First-principles data

formula	system	method	remark	result
S substituting for Co at the coincidence interface of Si-terminated CoSi2(111) with β-Si3N4(0001)	Γ = 1/0.49 atoms/nm², 4:1 interface supercell, twisted by 0°, Si3N4 lattice strained -1.2% and -1.2%	DFT (r2SCAN)	not checked against measurements; an idealized interface, with no sites tried inside the Si3N4; the fracture surfaces are metastable	fracture-surface segregation energy of a substitutional solute relative to bulk CoSi2, solute on the CoSi2 side (negative if bound) -1.80 eV
gas-phase dissociation Ta(NtBu)H → TaH + NtBu	-	B2GP-PLYP-D3(BJ)//ωB97X-D3(BJ)	not checked against measurements; a ground state's spin is unsure; lacks the spin-orbit correction	bond cleavage energy at 0 K 6.47 eV
initially unpassivated, dimerized germanium (100) in the buckled p(2×2) structure, after adsorbing 6.3 nitrogen atoms per nm²	reaction 1/2 N2(g) → N(surface), surface unit cell of 1.28 nm²	rev-vdW-DF2//r2SCAN+rVV10	r2SCAN+rVV10 missed its lab check on metals; a rebuilt layer, which a real surface needn't reach	average reaction energy from zero to this coverage 0.17 eV; average reaction energy from 3.1 per nm² to this coverage 0.19 eV
bulk SnO2 (P42/mnm) in which S substitutes for 3.12 mol% of the O (dopant density 1.7×10²¹ cm⁻³)	periodic array of neutral dopants, at the undoped r2SCAN lattice, site symmetry m, no spin-orbit coupling	DFT (r2SCAN)	not checked against measurements; another form is close in energy, and other methods may prefer it	impurity scattering potential for electrons (rms matrix element times cell volume) at q = 0.82 Å⁻¹ and 1.90 eV from the conduction band edge 6 eV Å³
GaN(0001) covered by 3/4 ML OH + 1/4 ML H2O at Ga atop sites	band of the O-H stretch of hydrogen-bonded OH2 bonded to Ga (the 2nd highest in wavenumber of 5 such; one mode per cell), 1.0 nm² supercell	r2SCAN+rVV10	not checked against measurements; the slab has an unscreened polarization field	surface-normal component of the infrared intensity per cell 3.4 km/mol
monoclinic (P21/c) HfO2 with B on 6.25% of the cation sites and compensating vacancies on 1.56% of the O sites	stress-free, one quasi-random Hf30B2O63 cell	DFT (r2SCAN)	not checked against measurements	smallest of the three pseudocubic lattice parameters 5.116 Å; intermediate pseudo-cubic cell parameter 5.142 Å; longest pseudocubic lattice constant 5.318 Å
Al1 Sb1	phosphorus incorporated on the aluminum sublattice, neutral charge state, defect density 1×10²⁰ cm⁻³	PBEsol (partly with r2SCAN force constants) + T-matrix and Boltzmann transport	the same calculation in r2SCAN missed its lab check; from a small supercell, whose images affect the defect strongly	lattice thermal conductivity at 300 K with a boundary scattering length of 20 nm 3.59 W/mK; lattice thermal conductivity at 300 K with a boundary scattering length of 100 nm 6.54 W/mK; lattice thermal conductivity at 300 K with a boundary scattering length of 1000 nm 10.2 W/mK
otherwise H-covered Ge/Si(001)-(2×1) with 1 ML Ge	reaction Cl* + H* → HCl(g) (recombinative desorption) at the two atoms of one dimer (Ge-Cl and Ge-H), surface cell area 2.36 nm²	ωB97M-V//r2SCAN+rVV10 with a CCSD(T) cluster correction	not checked against measurements	reaction energy to the separated products 2.20 eV; ΔE(ads. products), pre-desorption reaction energy 1.93 eV; desorption energy of the gas-phase product 0.26 eV